Computed values

Within r2SCAN, 197Au Mössbauer spectroscopy of Cu3Au2Zn2 (C2/m) is found to have a quadrupole splitting (Au) of -1.65 mm/s, a field gradient Vzz (Au) of -15.0 ×10²¹ V/m² and a field gradient's asymmetry (Au) of 0.50.
197Au Mössbauer spectroscopy of Y2Au4Ga5 (Fmmm) was studied in r2SCAN, where its quadrupole splitting (Au) equals -0.91 mm/s, its field gradient Vzz (Au) equals -8.23 ×10²¹ V/m² and its field gradient's asymmetry (Au) equals 0.54.